Computed values

## MgNiSc (P6̄2m)
PET-OMat-S (machine-learned potential) results
polycrystalline shear modulus in the Voigt-Reuss-Hill approximation: 21.17 GPa
Hill-averaged Young's modulus: 58.22 GPa
single-crystal elastic constant C11: 96.71 GPa
single-crystal elastic constant C12: 71.89 GPa
single-crystal elastic constant C13: 66.82 GPa
single-crystal elastic constant C33: 94.61 GPa

## RbKCd2As2 (P4mm)
PET-OMAD-S (machine-learned potential) results
average volume per atom: 27.8 Å³/atom

## SrYGa4 (F-43m)
DFT (LDA) results
average volume per atom: 19.5 Å³/atom

## Sn2Se5 (C2/m)
DFT-r2SCAN results
lowest zone-centre optic mode frequency (negative when imaginary): -88.82 cm⁻¹

## AlCuRu (P4/nmm), at the lattice parameters of FeCuAl
optB86b-vdW+SOC results
mean density of states in a window of roughly ±0.2 eV centred on EF: 0.752 states/eV per atom

## CdHf (P4/nmm)
DFT (LDA) results
remark: doubtful
average Fermi velocity: 4.169 10⁵ m/s

## Ba2SrRe2O8 (R-3m)
DFT-r2SCAN results
remark: not the ground state
density: 6.614 g/cc
mean nearest-neighbour distance: 2.001 Å
length of lattice vector a: 5.959 Å
c: 21.13 Å
average distance from Re to its 4 nearest neighbors: 1.841 Å

## Ba₂S₃Sn (C2/c)
PET-OMAD-S (machine-learned potential) results
maximum phonon frequency at Γ (simulation cell): 223.4 cm⁻¹